Calculated properties

the gas-phase reaction Si(CH3)3(NHSi(CH3)3) + cyclo[NHSiH2NHSiH2] → Si(CH3)3(NHSiH2NHSiH2NHSi(CH3)3) (second reactant: a molecular model of a silazane ring of two Si; surface modeled: silicon nitride) was studied in transition-state theory with Eckart tunneling on PBE0-D3(BJ)//ωB97X-D3(BJ) (remark: not checked against measurements; a structure keeps a stray imaginary mode), where its log10 of the rate constant in cm³ molecule⁻¹ s⁻¹ (100 °C, high-pressure limit) equals -27.7, its log10 of the rate constant in cm³ molecule⁻¹ s⁻¹ (200 °C, high-pressure limit) equals -25.6, its log10 of the rate constant in cm³ molecule⁻¹ s⁻¹ (300 °C, high-pressure limit) equals -24.1 and its log10 of the rate constant in cm³ molecule⁻¹ s⁻¹ (400 °C, high-pressure limit) equals -23.1.
the gas-phase silylation Ru(acac)2(CO)2 + SiH4 → Ru(SiH3)(acac)(CO)2 + Hacac (Hacac: acetylacetone (enol), acac: acetylacetonate) was studied in transition-state theory with Eckart tunneling on PW6B95-D3(BJ)//ωB97X-D3(BJ) (remark: not checked against measurements; part of the path wasn't followed, so the barrier may be higher), where its log10 of the rate constant in cm³ molecule⁻¹ s⁻¹ (100 °C, high-pressure limit) equals -27.0, its log10 of the rate constant in cm³ molecule⁻¹ s⁻¹ (200 °C, high-pressure limit) equals -24.1, its log10 of the rate constant in cm³ molecule⁻¹ s⁻¹ (300 °C, high-pressure limit) equals -22.2 and its log10 of the rate constant in cm³ molecule⁻¹ s⁻¹ (400 °C, high-pressure limit) equals -20.8.
Within transition-state theory with Eckart tunneling on ωB97M-V//ωB97X-D3(BJ), the gas-phase reaction C6H5NH2 + SiH(OSiH3)3 → H2 + Si(OSiH3)3(NHC6H5) (second reactant: a molecular model of a hydride; surface modeled: silica) (remark: not checked against measurements) is found to have a log10 of the rate constant in cm³ molecule⁻¹ s⁻¹ (100 °C, high-pressure limit) of -36.8, a log10 of the rate constant in cm³ molecule⁻¹ s⁻¹ (200 °C, high-pressure limit) of -32.7, a log10 of the rate constant in cm³ molecule⁻¹ s⁻¹ (300 °C, high-pressure limit) of -29.9 and a log10 of the rate constant in cm³ molecule⁻¹ s⁻¹ (400 °C, high-pressure limit) of -27.9.
the gas-phase reaction HN(CH3)2 + cyclo[NHSiH2NHSiH2] → CH3N(CH3)SiH2NHSiH2NH2 (second reactant: a molecular model of a silazane ring of two Si; surface modeled: silicon nitride) was studied in transition-state theory with Eckart tunneling on CCSD(T)//ωB97X-D3(BJ) (remark: not checked against measurements; a structure keeps a stray imaginary mode), where its log10 of the rate constant in cm³ molecule⁻¹ s⁻¹ (100 °C, high-pressure limit) equals -19.7, its log10 of the rate constant in cm³ molecule⁻¹ s⁻¹ (200 °C, high-pressure limit) equals -18.6, its log10 of the rate constant in cm³ molecule⁻¹ s⁻¹ (300 °C, high-pressure limit) equals -17.8 and its log10 of the rate constant in cm³ molecule⁻¹ s⁻¹ (400 °C, high-pressure limit) equals -17.3.
the gas-phase protolysis Ru(EtCp)(dmpd) + HCOOH → Ru(EtCp)(HCOO) + Hdmpd (Hdmpd: 2,4-dimethyl-1,3-pentadiene, dmpd: 2,4-dimethylpentadienyl) was studied in transition-state theory with Eckart tunneling on PBE0-D3(BJ)//ωB97X-D3(BJ) (remark: the same calculation in ωB97M-V missed its lab check on rates; part of the path wasn't followed, so the barrier may be higher), where its log10 of the rate constant in cm³ molecule⁻¹ s⁻¹ (100 °C, high-pressure limit) equals -24.4, its log10 of the rate constant in cm³ molecule⁻¹ s⁻¹ (200 °C, high-pressure limit) equals -22.4, its log10 of the rate constant in cm³ molecule⁻¹ s⁻¹ (300 °C, high-pressure limit) equals -21.1 and its log10 of the rate constant in cm³ molecule⁻¹ s⁻¹ (400 °C, high-pressure limit) equals -20.1.
Within transition-state theory with Eckart tunneling on r²SCAN-D4//ωB97X-D3(BJ), the gas-phase formation of NbH(CH3O)4 and CH3OSiH2SiH3 from Nb(CH3O)5 and Si2H6 via ligand exchange (remark: not checked against measurements) is found to have a log10 of the rate constant in cm³ molecule⁻¹ s⁻¹ (100 °C, high-pressure limit) of -20.1, a log10 of the rate constant in cm³ molecule⁻¹ s⁻¹ (200 °C, high-pressure limit) of -19.2, a log10 of the rate constant in cm³ molecule⁻¹ s⁻¹ (300 °C, high-pressure limit) of -18.6 and a log10 of the rate constant in cm³ molecule⁻¹ s⁻¹ (400 °C, high-pressure limit) of -18.1.
Within transition-state theory with Eckart tunneling on ωB97M-V//ωB97X-D3(BJ), the gas-phase reaction NH3 + cyclo[OSiH2OSiH2OSiH2] → NH2SiH2OSiH2OSiH2OH (second reactant: a molecular model of a siloxane ring of three Si; surface modeled: silica) (remark: not checked against measurements) is found to have a log10 of the rate constant in cm³ molecule⁻¹ s⁻¹ (100 °C, high-pressure limit) of -29.4, a log10 of the rate constant in cm³ molecule⁻¹ s⁻¹ (200 °C, high-pressure limit) of -25.9, a log10 of the rate constant in cm³ molecule⁻¹ s⁻¹ (300 °C, high-pressure limit) of -23.6 and a log10 of the rate constant in cm³ molecule⁻¹ s⁻¹ (400 °C, high-pressure limit) of -21.9.
Within transition-state theory with Eckart tunneling on PW6B95-D3(BJ)//ωB97X-D3(BJ), the gas-phase reaction SiCl(CH3)3 + Si(NH2)4 → Si(CH3)3(NHSi(NH2)3) + HCl (second reactant: a molecular model of an amino group; surface modeled: silicon nitride) (remark: not checked against measurements) is found to have a log10 of the rate constant in cm³ molecule⁻¹ s⁻¹ (100 °C, high-pressure limit) of -25.7, a log10 of the rate constant in cm³ molecule⁻¹ s⁻¹ (200 °C, high-pressure limit) of -23.5, a log10 of the rate constant in cm³ molecule⁻¹ s⁻¹ (300 °C, high-pressure limit) of -22.1 and a log10 of the rate constant in cm³ molecule⁻¹ s⁻¹ (400 °C, high-pressure limit) of -21.1.